Computed values

formula  space group  case  theory  remark  result
Co5PtAl2  Amm2  -  GGA-PBEsol  -  average DOS within approximately ±0.4 eV of the Fermi level 1.204 states/eV per atom; degree of spin polarisation around EF -64.70 %; maximum site-projected spin moment 1.374 Bohr magnetons
WPt4Cu3  C2/m  neutral Cu-on-Pt antisite, 32-atom cell, from the pure elements  PET-MAD-S 1.6 (machine-learned potential)  -  E_f 0.82 eV
MoPd7 (100)  I4/mmm  9.7 Å thin film  r2SCAN+SOC  -  average DOS within approximately ±0.2 eV of the Fermi level 0.932 states/eV per atom
Fe9O10  P-1  neutral O vacancy (site 3 of 5), 38-atom cell  r2SCAN+rVV10  not the ground state  average DOS within approximately ±0.4 eV of the Fermi level 0.348 states/eV per atom; degree of spin polarisation around EF -98.60 %; M_tot per cell 74 Bohr magnetons; maximum site-projected spin moment 3.788 Bohr magnetons
SrB2F8  C2/m  silicon replacing boron, 1/8 substitution  r2SCAN+D3(BJ)-ATM  -  M_tot per cell 1 Bohr magnetons; maximum site-projected spin moment 0.160 Bohr magnetons
thortveitite (Sc2Si2O7)  C2/m  Er substituting for Sc, 1 in 8  HSE12s  -  computed energy gap between occupied and unoccupied states 6.998 eV; M_tot per cell 3 Bohr magnetons; maximum site-projected spin moment 2.962 Bohr magnetons
LaScNi10  Pmmm  neutral vacant nickel site (site 2 of 5), 24-atom cell, μi = μi(pure element)  MACE-MPA-0 (machine-learned potential)  -  E_f 1.49 eV
Ni3Zn  I4/mmm  -  BEEF-vdW  -  average DOS within approximately ±0.4 eV of the Fermi level 1.076 states/eV per atom; degree of spin polarisation around EF -34.84 %; maximum site-projected spin moment 0.361 Bohr magnetons
Ti2VSn  P4/mmm  (110) surface, 4.7 Å film  HSE03  -  computed bandgap energy 0.00 eV
Sc3RuCoAl3Ga  P-6  -  MACE-MPA-0 (machine-learned potential)  -  C44 75.70 GPa; maximum zone-centre phonon frequency ω_max of the modelled cell 317.8 cm^-1; enthalpy of mixing ΔH_mix from the P-6 end members Sc3RuCoGa4 and Sc3RuCoAl4 -34.55 meV per atom; Poisson's ratio (Voigt–Reuss–Hill average) 0.272; longitudinal sound speed in the polycrystalline material 6.086 km/s; polycrystalline transverse sound velocity 3.407 km/s
Fe3B (010)  Pnma  9.8 Å thin film  DFT-LDA  -  total magnetic moment per atom 1.38 Bohr magnetons per atom
MgC2  P42/mnm  tantalum replacing magnesium, 1/16 substitution  r2SCAN meta-GGA  -  energy of substitution 1.55 eV
AlBPSb  P3m1  -  BEEF-vdW  -  V/N 19.9 Å³ per atom
IrNi  I41/amd  -  r2SCAN+rVV10  -  average DOS within approximately ±0.2 eV of the Fermi level 1.067 states/eV per atom; average band velocity magnitude at EF 3.525 10⁵ m/s
Sc4AgZnGa2  R-3m  neutral scandium-on-gallium antisite, cell size N_atoms = 32  r2SCAN-L  -  average DOS within approximately ±0.4 eV of the Fermi level 0.926 states/eV per atom
Ca4AuSnN2 (010)  Amm2  5.2 Å thin film  r2SCAN meta-GGA  -  average DOS within approximately ±0.2 eV of the Fermi level 0.326 states/eV per atom
K3LiIrO4  C2/c  neutral K vacancy (4-fold site), 36-atom cell, from the pure elements  PET-OMat-S+D3(BJ) (machine-learned potential)  -  E_f 2.37 eV
CrPt6In  P4/mmm  manganese replacing chromium, 1/4 substitution  r2SCAN+rVV10  -  average DOS within approximately ±0.4 eV of the Fermi level 0.825 states/eV per atom; degree of spin polarisation around EF 32.18 %; M_tot per cell 13.39 Bohr magnetons; maximum site-projected spin moment 4.176 Bohr magnetons
CsRbPdH4  P-4n2  -  mBEEF  -  me* 1.07 mₑ
Ta4NbSe4  I4/m  -  PET-MAD-S 1.6 (machine-learned potential)  -  bulk modulus 127 GPa
Ti3AuH3  Pm-3n  Ga substituting for Au, 1 in 4  r2SCAN meta-GGA  -  length of lattice vector a 5.265 Å; mean distance between the dopant and its 24 nearest neighbours 2.937 Å; relative change in volume per atom -0.229 %
Ca4Sn3GeN8  R-3m  Bi substituting for Sn, 1 in 6  PET-OMat-S (machine-learned potential)  -  energy of substitution 2.37 eV
CoPd4Al5  P4/mmm  (110) surface, 4.2 Å film  HSE06 hybrid DFT  doubtful: it includes the strain energy of another functional's geometry  surface energy γ 1.41 J m⁻²
Ba8RhPtAg2  P2/m  -  r2SCAN+SOC  -  average DOS within approximately ±0.4 eV of the Fermi level 0.625 states/eV per atom
Y3In3Se5S  Cm  -  PET-OMat-S (machine-learned potential)  -  bulk modulus 33 GPa
ScIn2CrO6  R3  gallium replacing indium (site 2 of 2), 1/8 substitution  r2SCAN meta-GGA  -  M_tot per cell 12 Bohr magnetons; maximum site-projected spin moment 2.587 Bohr magnetons
Cr8Ru5  R-3m  (10-11) surface, 7.9 Å film  HSE06 hybrid DFT  doubtful: it includes the strain energy of another functional's geometry  surface energy γ 3.11 J m⁻²
BaSbO3  C2/m  -  r2SCAN meta-GGA  -  strong optical absorption onset E_onset at 10 μm⁻¹ 2.001 eV; reflectivity at 589 nm 36.59 %; index of refraction n for 589 nm light 3.724; imaginary part of the refractive index at 589 nm 1.085; index of refraction n for 193 nm light 2.238; imaginary part of the refractive index at 193 nm 0.777
CsNa2H2F (010)  Immm  9.2 Å thin film  r2SCAN meta-GGA  -  EA 0.41 eV
Cs2PdTe2  Pbam  -  HSE06 hybrid DFT  -  length of lattice vector a 7.051 Å; lattice parameter b 13.40 Å; c lattice constant 4.090 Å; crystal density 5.393 g/cc; average nearest-neighbour interatomic distance 2.955 Å; average nearest-neighbor distance around Te (CN = 2) 2.661 Å
CoAgAl2 (100)  I-4m2  11.0 Å thin film  DFT-LDA  -  average DOS within approximately ±0.2 eV of the Fermi level 0.376 states/eV per atom
YPt2Cu2 (100)  I4/mmm  7.5 Å thin film  HSE06 hybrid DFT  -  computed bandgap energy 0.00 eV